We ran optB88-vdW on Cs3F2Cl (space group P-3m1) and found that its theoretical band gap is 4.81 eV.
When a (0001) film of Ru4Co (about 11 Å thick ({111} on the underlying cubic axes), with Ir for the outermost Ru) is calculated with DFT (r2SCAN), the theoretical band gap is 0.00 eV.
We ran HSE06+D3(BJ) on an ultrathin sheet of monoclinic ordered Hf0.5Zr0.5STe (space group Cm, no. 8) (1 ML) and found that its theoretical band gap is 0.46 eV.
When the (100) surface of monoclinic V5Mo2 (space group C2/m, no. 12) (film thickness 4.5 Å) is calculated with hybrid DFT (HSE06), the theoretical band gap is 0.00 eV.
When the (11-20) surface of trigonal V2Ru (space group P-3m1, no. 164) (film thickness 8.4 Å) is calculated with hybrid DFT (HSE06), the theoretical band gap is 0.00 eV.
We ran HSE12 on rhombohedral ordered TlO3Br0.5Cl0.5 (space group R3m, no. 160) and found that its theoretical band gap is 5.83 eV.
When Hf3Rh2PdAl3 (space group P-62m) is calculated with BEEF-vdW, the theoretical band gap is 0.00 eV.
When orthorhombic Ta3C2N (space group Ama2, no. 40) is calculated with hybrid DFT (HSE06), the theoretical band gap is 0.00 eV.
We ran r²SCAN+SOC on orthorhombic MoPt2 (space group Immm, no. 71) and found that its theoretical band gap is 0.00 eV.
When rhombohedral Sc2IrNi3 (space group R-3m, no. 166) is calculated with hybrid DFT (HSE06), the theoretical band gap is 0.00 eV.
We ran DFT (r2SCAN) on a (100) slab of dinickel silicide (about 8 Å thick, with platinum in place of the outermost nickel) and found that its theoretical band gap is 0.00 eV.
We ran DFT (PBEsol) on the (11-20) surface of Y4RuCu2Zn (space group R-3m) (4.9 Å film) and found that its theoretical band gap is 0.00 eV.
When monoclinic TeS (space group C2, no. 5) is calculated with HSE06+D3(BJ), the theoretical band gap is 1.17 eV.
We ran DD-RSH-CAM on orthorhombic ZnGaAlO4 (space group Imma, no. 74) and found that its theoretical band gap is 6.67 eV.
We ran N12-SX on a (100) slab of barium copper sulfide fluoride (about 8 Å thick, with hydrogen in place of the outermost fluorine) and found that its theoretical band gap is 2.65 eV.
We ran HSEsol on the (100) surface of orthorhombic Zr2PtSi2Ge (space group Pmn21, no. 31) (film thickness 6.0 Å) and found that its theoretical band gap is 0.00 eV.
We ran HISS on an ultrathin sheet of trigonal FePb2C6N6 (space group P-3, no. 147) (1 ML) and found that its theoretical band gap is 5.32 eV.
We ran hybrid DFT (HSE06) on orthorhombic TiTaPt2Al4 (space group Pmm2, no. 25) and found that its theoretical band gap is 0.00 eV.
When a (001) slab of Ti2MoGe2Si4 (~13 Å thick, indexed on the ordered crystal's axes, outermost Si replaced by Ni) is calculated with HSEsol, the theoretical band gap is 0.00 eV.
When monoclinic Rb2CuAgZn2S4 (space group C2/m, no. 12) is calculated with DFT (r2SCAN), the theoretical band gap is 2.45 eV.
When monoclinic Fe2Pt2PdNi3 (space group C2/m, no. 12) is calculated with SOGGA, the theoretical band gap is 0.00 eV.
We ran HISS on the (111) surface of cubic Cs2NpBr6 (space group Fm-3m, no. 225) (film thickness 19.0 Å) (remark: doubtful) and found that its theoretical band gap is 4.04 eV.
When the (10-10) surface of hexagonal ScCo2 (space group P63/mmc, no. 194) (film thickness 4.1 Å) is calculated with PBEsol+DMFT, the theoretical band gap is 0.00 eV. Experimentally, bulk ScCo2 (MgCu2 type, Fd-3m) has a band gap of 0 eV (a metal, no gap).
We ran mTASK on KRbU2O6 (space group Fm-3m) and found that its theoretical band gap is 1.44 eV.
When Rh3In (space group I4/mmm) is calculated with HISS, the theoretical band gap is 0.00 eV.
We ran DFT (PBEsol) on monoclinic RbCuO2 (space group P21/m, no. 11) (remark: doubtful: it relaxed to a cell whose proportions differ from the given one's by over 8%) and found that its theoretical band gap is 1.01 eV.
We ran r²SCAN+D3(BJ) on the (100) surface of La2NTe (space group P4/nmm) (9.4 Å film) and found that its theoretical band gap is 0.00 eV.
We ran hybrid DFT (HSE06) on monoclinic LaAlOSe2 (space group C2/m, no. 12) and found that its theoretical band gap is 1.44 eV.
When rhombohedral gallium trifluoride (space group R-3m, no. 166) is calculated with DFT-LDA, the theoretical band gap is 4.03 eV. Experiment gives GaF3 (R-3c) a band gap of 9.8 eV.
We ran HSE06@PBE on trigonal RbKGeF6 (space group P3m1, no. 156) and found that its theoretical band gap is 8.46 eV.
We ran PBEsol+DMFT on cubic Hf3VN4 (space group Pm-3m, no. 221) (remark: not the ground state) and found that its theoretical band gap is 0.00 eV.
We ran MGGAC on orthorhombic copper(II) molybdate (space group Cmcm, no. 63) and found that its theoretical band gap is 1.24 eV.